Crystal & Symmetry & System & Functional & Remark & Result \\
\hline
the gas-phase ion-pair formation e⁻ + CoCl2(NHMe2) → CoCl(NHMe2)⁺ + Cl⁻ + e⁻ & - & - & CCSD(T)//ωB97X-D3(BJ) & not checked against measurements & minimum energy thermochemically required for the reaction at 0 K 7.34 eV \\
ruthenium monosilicide (RuSi) & Pm3̄m & Cr_Si defect & r2SCAN & - & Cr Bader charge 0.95 e; μ(Cr) 2.53 μB; relaxation volume 1.0 Å^3; closest Cr-Ru contact 2.56 Å; closest Cr-Si contact 2.88 Å \\
HfZrO4 & Pc & Al on Zr's site next to Al on Zr's site, polar orthorhombic phase, Hf and Zr in alternate (001) planes, charge -1, spin 1/2, about C1 symmetry, nucleus: Zr with 7 O at 2.04 to 2.32 Å, 3.55 Å from the atom with the most spin & HSE06 & this charge is never the stable one; the isotropic part is numerically unsure by about 3 MHz; the isotropic part lacks core polarization & ⁹¹Zr hyperfine interaction tensor eigenvalue closest to zero 3.14 MHz; ⁹¹Zr hyperfine interaction tensor eigenvalue of second-largest magnitude 4.44 MHz; ⁹¹Zr principal hyperfine coupling constant of largest magnitude 4.86 MHz \\
cleavage of the Ge–Ge bond in the Ge cluster model Ge(OH)₂F-GeH₃ by aqueous HF₂⁻ & - & associative attack at 1 molar etchant, with 3 more water molecules included explicitly & ωB97M-V/SMD//B3LYP-D4 & this method missed its lab check; B3LYP-D4 and ωB97M-V disagree, so the saddle may be misplaced; ωB97M-V's barriers for Ge and SiGe are far above those from measured etch rates & gas-phase electronic energy component of the Gibbs free energy of activation at 25 °C -0.5 kJ/mol; implicit solvation contribution to the free energy barrier at 25 °C 69.3 kJ/mol; ΔZPE term of the free-energy barrier ΔG‡ at 25 °C 7.4 kJ/mol; finite-temperature enthalpy correction to the Gibbs free energy barrier (without ZPVE) at 25 °C -0.9 kJ/mol; entropy correction (-TΔS) to the Gibbs activation energy at 25 °C 57.1 kJ/mol \\
molybdenum-doped rutile GeO₂ (P42/mnm), 4.17% Ge-site substitution, 1.5×10²¹ cm⁻³ & - & periodic charge-neutral doping, pristine r2SCAN lattice constants, SOC not included & LAK on r²SCAN geometries & not checked against measurements & calculated mean position of the second-lowest majority-spin-channel impurity band within the gap with respect to the valence-band top 1.93 eV; calculated E_min − E_VBM of the second-lowest majority-spin impurity band in the gap 1.91 eV; calculated upper edge of the second-lowest majority-spin in-gap impurity band relative to the VBM 1.96 eV; filling of the second-lowest spin-majority impurity band within the gap 100 %; Mo projection of the second majority-spin impurity band up from the bottom of the gap 70 %; proportion of the second-lowest in-gap impurity band localised on the neighbours of Mo (majority spin) 22 % \\
Ta(CH₃)₃Cl₂ + NH₂ → Ta(CH₂)(CH₃)₂Cl₂ + NH₃ (abstraction, gas phase) & - & - & transition-state theory with Eckart tunneling on PW6B95-D3(BJ)//ωB97X-D3(BJ) & not checked against measurements & log10 of the high-pressure-limit rate constant (cm³ molecule⁻¹ s⁻¹) at 100 °C -16.5; log10 of the high-pressure-limit rate constant (cm³ molecule⁻¹ s⁻¹) at 200 °C -15.9; log10 of the high-pressure-limit rate constant (cm³ molecule⁻¹ s⁻¹) at 300 °C -15.4; log10 of the high-pressure-limit rate constant (cm³ molecule⁻¹ s⁻¹) at 400 °C -15.0 \\
cyclo[CH(O)CH₂CH₂CHCHCH₂CH₂CH]* + O* → cyclo[C(O)CH₂CH₂CHCHCH₂CH₂CH]* + OH* on Pt(111) & - & - & harmonic transition-state theory on r²SCAN+rVV10//rev-vdW-DF2 & the same calculation in rev-vdW-DF2 missed its lab check on barriers & common logarithm of the rate constant of the forward reaction in s⁻¹ per site, at 200 °C and unit coverages -4.5; common logarithm of the rate constant of the forward reaction in s⁻¹ per site, at 300 °C and unit coverages -1.3; common logarithm of the rate constant of the forward reaction in s⁻¹ per site, at 400 °C and unit coverages 0.9; base-10 logarithm of the per-site reverse rate constant in s⁻¹ at 300 °C and unit coverages -9.2 \\
gas-phase dissociative ionization e⁻ + Ti(tBu)(OMe)3 → Ti(tBu)(OMe)2⁺ + OCH3 + 2 e⁻ & - & - & r²SCAN-D4//ωB97X-D3(BJ) & not checked against measurements & minimum energy thermochemically required for the reaction at 0 K 10.24 eV \\
aqueous [Ag(C2H3O2)2]⁻ & - & linear, singlet, ligand bound by 2 carboxyl O; ligand, in any protonation state: acetate & B3LYP-D4/C-PCM with no outer waters & - & max. harmonic vib. freq. 3159 cm^-1 \\
zinc-blende InP & F-43m & Mg on In's site next to P on In's site, charge 0, C1 symmetry, local vibrational mode: the 9th highest of 12 found about its light atoms, in a phonon gap & r2SCAN & further local modes may be missing & mode kinetic energy fraction on the defect Mg 0.26; squared amplitude of the mode's normalized mass-weighted eigenvector on one P atom 2.25 Å from the defect's P 0.07; squared amplitude of the normalized mass-weighted eigenvector on a P atom 2.55 Å from the defect Mg 0.07; mode kinetic energy fraction on the defect P 0.07; squared amplitude of the normalised mass-weighted eigenvector on a P atom 2.51 Å from the defect Mg, larger of 2 such values 0.04; mode kinetic energy fraction on the larger contributor of 2 nearby In atoms 0.04 \\
Si–Co–Si-terminated CoSi₂(111) dosed from the pristine state to 12.8 adsorbed S per nm² & - & removal of one surface atom as Co(g), 1.10 nm² surface cell & rev-vdW-DF2//r²SCAN+rVV10 & not checked against measurements; a rebuilt layer, which a real surface needn't reach; an upper bound & lowest-energy removal cost among the sites examined, any ligands taken off the surface 6.39 eV \\
gaseous GeFBr3 & - & name: tribromofluorogermane & G0W0@ωB97X-D3(BJ)//ωB97X-D3(BJ) & - & binding energy of the occupied level numbered 1 from the HOMO, degenerate sets counted once 11.4 eV; binding energy of the occupied level numbered 2 from the HOMO, degenerate sets counted once 11.5 eV; binding energy of the occupied level numbered 3 from the HOMO, degenerate sets counted once 11.9 eV; binding energy of the occupied level numbered 4 from the HOMO, degenerate sets counted once 12.2 eV; binding energy of the occupied level numbered 5 from the HOMO, degenerate sets counted once 13.5 eV; binding energy of the occupied level numbered 6 from the HOMO, degenerate sets counted once 15.7 eV \\
amorphous In-Zn mixed oxide with a molar In-to-Zn ratio of 1:3 & - & O atom (bonded to 1 In and 2 Zn; to 1 In and 3 Zn without the defect; 3.06 Å from the defect) at an O vacancy with one H 3.0 Å away (charge -1; as H on metal; the missing O was bonded to 1 In and 3 Zn; the metals nearest to the vacant site are Zn at 1.4 Å, Zn at 1.5 Å, In at 2.1 Å, Zn at 2.5 Å and Zn at 3.2 Å) & r2SCAN & not checked against measurements; a learned potential made the glass; it may ionize in a larger cell; metals trap two of the electrons, and in HSE06 such forms are almost never as stable as charge +1; without the cell's charged background, about 0.2 eV higher per unit of positive charge; with the core hole its sign may differ & initial-state O 1s core-level binding energy shift relative to the O average in the defect-free film -0.34 eV; O 1s BE shift (initial state only, same atom, defective minus pristine) -0.09 eV \\
Ti₂AlC & P6₃/mmc & Ir_Al defect & RPBE on r²SCAN geometries & not checked against measurements & dissolution energy of Ir with elemental bulk Ir and Al as reference states 0.49 eV \\
the reaction Ta(CH3)3Cl2* → Ta(CH3)3Cl* + Cl* on Si-terminated TaSi2(10-12) precovered with 6.5 CH3 per nm² & - & 1.53 nm² cell & RPBE//rev-vdW-DF2 & the saddle has no imaginary mode on a rigid slab; the surface itself rearranges; the layer rearranges into a higher form than its reference, and a lower one may exist & E_a,app (from the gas-phase reactant) 4.50 eV \\
GeAsSe & Pnna & Oᵢ defect & r²SCAN+rVV10 with HSE06 band edges & a charge may not be stable; a lower state may be missing & transition level ε(−2/0) measured down from the CBM 0.26 eV \\